| Crystal | Symmetry | System | Theory | Remark | Result |
|---|---|---|---|---|---|
| ordered InAs0.875Sb0.125 | R3 | - | r²SCAN | - | lattice constant a 10.68 Å; lattice constant c 13.03 Å |
| PuRu | Pm-3m | (110) slab, d_slab = 7.0 Å | DFT-LDA | doubtful | work function 3.44 eV |